Calculated properties

compound & symmetry & system & method & remark & result \\
\hline
Ge2C3Si3 & P3m1 & - & SevenNet-0 (machine-learned potential) & - & volume 14.8 Å³/atom \\
greenockite (CdS) & - & (10$\bar{1}$0) facet, 7.1-Å-thick slab & revPBE+D3(BJ) & doubtful: it includes the strain energy of another functional's geometry & E$_{surf}$ 0.59 J/m^2 \\
LiBC$_5$(010) surface & Amm2 & 3.8-Å-thick slab & DFT (PBE) & - & E$_{surf}$ 3.50 J/m^2 \\
Nb$_3$CN$_2$ & P$\bar{6}$m2 & neutral V$_\text{N}$ defect, simulation box of 24 atoms & rev-vdW-DF2 & - & electronic density of states near the Fermi level (within about 0.4 eV) 0.370 states/eV per atom \\
TiVO$_4$ & I$\bar{4}$m2 & - & DFT (PBEsol) & doubtful: it includes the strain energy of another functional's geometry & enthalpy of formation -2.84 eV atom⁻¹ \\
InGa$_2$Al$_2$Sb$_4$As & Cm & - & AM05 & doubtful: it includes the strain energy of another functional's geometry & enthalpy of formation -0.12 eV atom⁻¹ \\
Sn$_2$SiGe$_3$ & P3m1 & - & PET-OMat-S (machine-learned potential) & - & bulk modulus B$_0$ 51 GPa \\
CaCl2-type CaBr2 & Pnnm & (001) surface, 8.6 Å film & optB86b-vdW & doubtful: it includes the strain energy of another functional's geometry & E$_{surf}$ 0.44 J/m^2 \\
Na$_2$Au$_2$TeSe & P4mm & - & DFT (PBE) & - & calculated E$_{gap}$ 0.00 eV \\
Pt2AuGa3 & C2 & - & RPBE & doubtful: it includes the strain energy of another functional's geometry & mixing energy relative to AuGa and PtGa in the Amm2 structure 21.50 meV/atom \\
Sb$_4$SeS$_3$Te$_2$ & Pm & - & PBE+D3(BJ) & - & mass density 5.763 g/cc; mean nearest-neighbour distance 2.815 Å; lattice parameter along the a axis 6.991 Å; b-axis lattice constant 4.034 Å; c lattice constant 9.654 Å; angle β between the conventional lattice vectors a and c 103.8 ° \\
GaAl5N6 & Cm & C substituting for N (site 2 of 6), 1 in 18 & DFT (PBE) & - & calculated largest energy gap near the Fermi level 2.752 eV; calculated HOMO-LUMO gap 0.221 eV \\
Au$_2$WS$_4$ & P$\bar{4}$2m & nanosheet, 3L & PBE+D3(BJ) & - & cleavage energy E$_{cl}$ 0.38 J/m^2 \\
orthorhombic NiGe(100) surface & - & 10.6-Å-thick slab & r2SCAN+rVV10 & doubtful: it includes the strain energy of another functional's geometry & E$_{surf}$ 2.21 J/m^2 \\
LiCa$_2$Mg & Fm$\bar{3}$m & - & DFT (PBE) & - & enthalpy of formation -0.03 eV atom⁻¹ \\
3C-SiC & - & Sb$_\text{Si}$ defect, 1 of 16 replaced & DFT (PBEsol) & doubtful & substitution energy E$_{sub}$ 4.18 eV \\